α-cristobalite SiO2(101) slab with single (Q3) silanols at a coverage of 4.9 nm⁻², surface O atom (bonded to H and Si, and to Al of the adsorbate; donating an H bond to O; level with the adsorbate-free surface's top heavy atom) beside intact adsorbed AlEt3, adsorbate coverage of 0.61 per nm²; r2SCAN+rVV10; oxygen–hydrogen bond length 0.97 Å; oxygen–silicon bond length 1.66 Å; r(O_surf–Al_ads) 2.00 Å; d(H···O) of the donated H-bond 2.17 Å
AlN(0001) with its top Al layer fully capped by NH2 and NH3 in a 3:1 ratio, surface N atom (bonded to 3 H and Al; donating an H bond to F, donating 3 H bonds to N; level with the adsorbate-free surface's top heavy atom) beside reacted XeF2 (split into Xe (with no bond to the surface), F (with no bond to the surface) and F (on Al)), adsorbate coverage of 1.00 per nm²; r2SCAN on r2SCAN+rVV10 geometries (remark: the slab has an unscreened polarization field; other products may be lower); ground-state Bader charge of N -1.58 e; Bader charge of N with the core hole (hole charge included) -1.45 e
AlBr/Al3Sc(111) with mixed Al/Sc termination; RPBE//rev-vdW-DF2 (remark: the same calculation in rev-vdW-DF2 missed its lab check on binding energies); adsorption Gibbs free energy ΔG_ads(T, p) at T = 200 °C and p = 10 Pa, harmonic approximation -0.61 eV; adsorption Gibbs free energy ΔG_ads(T, p) at T = 300 °C and p = 10 Pa, harmonic approximation -0.37 eV; adsorption Gibbs free energy ΔG_ads(T, p) at T = 400 °C and p = 10 Pa, harmonic approximation -0.13 eV
the gas-phase dissociative ionization e⁻ + SiH3(OPh) → SiH2(OPh) + H⁺ + 2 e⁻; r2SCAN-D4//ωB97X-D3(BJ) (remark: not checked against measurements); thermodynamic threshold energy at 0 K 17.34 eV
CH2C(CH2)NH surface species on a CoSi2(111) slab with silicon termination; optB88-vdW//rev-vdW-DF2 (remark: the same calculation in rev-vdW-DF2 missed its lab check); E_f [CH4(g)/NH3(g)/H2(g) reference] 2.48 eV
gas-phase oxidative addition of HCl to Ru(CH2CHCHCH2)(CO)2 to form RuH(CH2CHCHCH2)Cl(CO)2; transition-state theory with Eckart tunneling on ωB97M-V//ωB97X-D3(BJ) (remark: this method missed its lab check on rates; part of the path wasn't followed, so the barrier may be higher; overstated, as the saddle lies below the reactants; may be far slower at low pressure); log10 of the bimolecular rate constant in cm³/(molecule·s) at 100 °C (high-pressure limit) -10.8; log10 of the bimolecular rate constant in cm³/(molecule·s) at 200 °C (high-pressure limit) -11.4; log10 of the bimolecular rate constant in cm³/(molecule·s) at 300 °C (high-pressure limit) -11.7; log10 of the bimolecular rate constant in cm³/(molecule·s) at 400 °C (high-pressure limit) -11.9
molybdenum–tellurium neutral-atom pair in isolation, lowest state found, referenced to the free atoms; scalar-relativistic r2SCAN (remark: not checked against measurements); interatomic potential at 2.4 Å -2.454 eV
intermediate in the aqueous oxidation of the Si-H bond of Si-H at a corner of a ten-atom cage cut from silicon and capped with H, as on a (111) face (a cluster model of silicon) by HO2⁻, 3 further explicit waters, etchant at 1 mol/L, multistep oxidation; at this point: adduct; ωB97M-V/SMD//B3LYP-D4; Wiberg bond index of the Si–H bond to the leaving group 0.89; IAO-derived charge of the silicon center 0.42 e; IAO-derived partial atomic charge on the H being displaced -0.15 e; new-bond Si–O Wiberg index 0.40
wurtzite ZnO with Mg on 41.7% of the cation sites, stress-free, one quasi-random Zn28Mg20O48 cell, single domain; r²SCAN (remark: not checked against measurements); elastic stiffness C11 206 GPa; elastic stiffness C12 117 GPa; elastic stiffness C13 104 GPa; elastic stiffness C33 190 GPa; elastic stiffness C44 45 GPa
amorphous In-Ga-Zn-O (In:Ga:Zn = 2:1:1), Ga atom (bonded to 4 O; 3.05 Å from the defect) at interstitial H (charge +1; as a hydroxyl; nearest metals In at 2.6 Å, In at 2.8 Å, In at 2.8 Å, In at 3.0 Å and Ga at 3.1 Å); r²SCAN (remark: not checked against measurements; a learned potential made the glass; without the cell's charged background, about 0.2 eV higher per unit of positive charge; with the core hole its sign may differ); Ga 1s binding energy shift in the initial-state approximation, relative to the Ga mean in the pristine film 0.05 eV; initial-state chemical shift of the Ga 1s XPS binding energy from the same atom's defect-free value 0.02 eV
amorphous indium-gallium oxide (1:1 In:Ga), O atom (neighbours Ga at 1.89 Å (which has 5 O), Ga at 1.92 Å (4 O), In at 2.26 Å (6 O), In at 2.26 Å (5 O)), no defects, quench #4, broadening = 1 eV, energy calibrated to expt. ZnO peak; r2SCAN with a full core hole (remark: not checked against measurements; a learned potential made the glass); O K-edge XANES peak height (absolute cross section, peak 1 of 3) 0.80 Mb; cross section at the 2nd of 3 maxima in the O K-edge NEXAFS 1.01 Mb; σ_peak (O K-edge XAS, peak 3 of 3) 0.93 Mb
bare Cu(111), reaction Ru(dmbd)(CO)3 → Ru(dmbd)(CO)2* + CO* (Ru(dmbd)(CO)3 = tricarbonyl(2,3-dimethylbutadiene)ruthenium) at a full inhibitor layer of butanethiol (bound by BuSH → C4H9S* + ½ H2; 6.1 per nm²), 1.48 nm² cell, gas at 10 Pa; transition-state theory on rev-vdW-DF2//r2SCAN+rVV10 (remark: not checked against measurements; a surface atom is drawn up, over an unknown barrier; from a constrained structure, not a true saddle; with estimated vibrations); Arrhenius E_a of the reaction from the adsorbed state at 250 °C 4.75 eV; log10 of the forward rate constant from the adsorbed state (s⁻¹) at 250 °C -34.7; decadic logarithm of the reaction probability per incident molecule at 250 °C -50.6